{"compound": "B2NP", "space_group": "P3m1", "method": "DFT (LDA)", "remark": "doubtful: the gap is so narrow that the bands may be crossed or inverted", "computed band gap [eV]": 0.04}